Calculated properties

r2SCAN predicts that monoclinic intermetallic Ba₃In₂Sn₄ (space group C2/m) has a ρλ along the worst axis of 218 ×10⁻¹⁶ Ω m².
r2SCAN gives tetragonal platinum aluminum germanide (Pt₆AlGe) (space group I4̄2m) a ρλ along the worst axis of 20.4 ×10⁻¹⁶ Ω m².